Ag<sub>2</sub>Sn<sub>3</sub>GeTe<sub>6</sub> (No. 2) by DFT-PBEsol -> density of states within about 0.4 eV of the Fermi level 0.347 states/eV per atom
Ni6CuAl5 (C2/m), Ga substituting for Ni (next to 7 Al, 1 Cu and 6 Ni), 1 in 12 by DFT-r2SCAN -> density of states within about 0.4 eV of the Fermi level 0.413 states/eV per atom